intermediate complex on the reactant side of the transition state for the gas-phase insertion MoCl₄ + SiCl₂ → Mo(SiCl₃)Cl₃, spin triplet; ωB97X-D3(BJ); entropy minus the summed entropies of the isolated reactants, all at 1 bar and 298 K -159.5 J/(mol K); length of the extra molybdenum-chlorine bond connecting the two reaction partners 2.56 Å; bond order (Mayer) of the additional Mo···Cl bonding interaction between the reactants 0.48; Hirshfeld fragment charge (first reactant) 0.02 e; sum of atomic spin populations over the first reactant 1.93
α-quartz SiO2 in P3221, As on Si's site next to a vacancy of O, charge 0, spin 1/2, about C1 symmetry, nucleus: As with 3 O at 1.77 to 1.78 Å, part of the defect, 2.93 Å from the atom with the most spin; r2SCAN on HSE06 geometries (remark: the isotropic part lacks core polarization; in a test radical the isotropic part was over 25% off the all-electron value); isotropic part of the ⁷⁵As hyperfine interaction 1687 MHz; ⁷⁵As anisotropic HFCC (A∥ − A_iso)/2 43.7 MHz
reaction Ru(C2H5)Cp(CO)2* + O* → Ru(C2H5)(CO)2* + cyclo[CH(O)CHCHCHCH]* on Ru(10-15); RPBE//rev-vdW-DF2 (remark: the saddle is only one stage's, and another may be higher; DFT didn't follow the whole path; the saddle is mainly another motion than the bond's breaking); activation energy relative to the separately adsorbed reactants 2.19 eV
a free-standing (110) film of 16 cation layers cut from polar orthorhombic (Pca21) Hf0.5Zr0.5O2, polar axis c, Hf and Zr in alternate planes, bare; r2SCAN on r2SCAN+rVV10 geometries (remark: not checked against measurements); γ_surf (mean of both faces) 1.7 J/m²; energy with respect to the bulk monoclinic (P21/c) phase 302.6 meV per cation; bulk energy difference ΔE, parent phase minus monoclinic (P21/c) phase 55.3 meV per cation; magnitude of the vacuum-level offset between the two faces 0.01 eV
non-crystalline In–Ga–Zn oxide with [In]:[Ga]:[Zn] = 1:1:2, Zn atom (bonded to 4 O; to 5 O without the defect; 2.54 Å from the defect) at interstitial H (charge -1; as a hydroxyl; nearest metals Zn at 2.5 Å, Zn at 2.5 Å, Zn at 2.6 Å, Ga at 2.7 Å and In at 2.8 Å); r²SCAN (remark: not checked against measurements; a learned potential made the glass; metals trap two of the electrons, and in HSE06 such forms are almost never as stable as charge +1; includes a lasting rearrangement of the glass; without the cell's charged background, about 0.2 eV higher per unit of positive charge; with the core hole its sign may differ); initial-state Zn 1s core-level binding energy shift relative to the Zn average in the defect-free film -0.37 eV; initial-state contribution to the Zn 1s binding energy shift, referenced to the same atom with no defect present -0.09 eV
amorphous HfO2 with 6.7 OH per nm², surface Hf atom (bonded to 6 O, and to O of the adsorbate; 3.2 Å below the adsorbate-free surface's top heavy atom) beside intact adsorbed tBuCOOH, coverage 0.84 per nm²; r2SCAN ΔSCF on r2SCAN+rVV10 geometries (remark: its lab check passed, but had no case like this; one small patch, and a learned potential made the glass; its calibration, in a metal, may not carry over; at best metastable, as a reacted form is lower; less sure for a transition metal in a compound); Hf 4f7/2 XPS peak position on a binding-energy scale zeroed at the adsorbate-free surface's vacuum level and calibrated with one measured line 20.86 eV
dissociative attachment process e + PbOF → O⁻ + PbF in the gas phase; PBE0-D3(BJ)//ωB97X-D3(BJ) (remark: not checked against measurements); Eth (thermochemical, 0 K) 1.33 eV
2H-MoS2 in P63/mmc, N on S's site next to Nb on Mo's site, 2H polytype, at the measured lattice, charge 0, Cs symmetry, local vibrational mode: the highest of 4; HSE; harmonic frequency ω 625 1/cm